Within r²SCAN, an O atom (bonded to 2 Ga and 1 Zn; 2.76 Å from the defect) at an O vacancy (charge 0; the missing O was bonded to 1 Ga and 3 Zn; nearest metals Ga at 1.6 Å, Zn at 1.8 Å, Zn at 1.8 Å, Zn at 3.1 Å and Ga at 3.4 Å) in a-InGaZnO4 (cooling rate 3 K/ps) (remark: such values missed their lab check; a learned potential made the glass) is found to have a quadrupole coupling C_Q of ¹⁷O of 4.99 MHz and a field-gradient asymmetry η of 0.33.